Within r2SCAN, FeRh3Ir4 (C2/m, #12) is found to have a Fe 3d electron count per atom (filled states) of 6.5, a centre of gravity of the occupied Fe 3d states with respect to the Fermi energy of -3.59 eV, a Rh 4d electron count per atom (filled states) of 8.2, a centre of gravity of the occupied Rh 4d states with respect to the Fermi energy of -3.23 eV, an Ir 5d electron count per atom (filled states) of 7.9 and a centre of gravity of the occupied Ir 5d states with respect to the Fermi energy of -3.72 eV.
Within r2SCAN, LaNi5As2 (Immm, #71) (remark: metallic, and in good metals electrons carry most of the heat) is found to have a ratio of bulk to shear moduli (K/G) of 2.70, a longitudinal sound velocity of 5.05 km/s, a transverse speed of sound of 2.52 km/s, a Debye sound velocity vD of 2.82 km/s, a T_Debye of 344 K and a minimum lattice thermal conductivity κ_min of 0.94 W/(m K).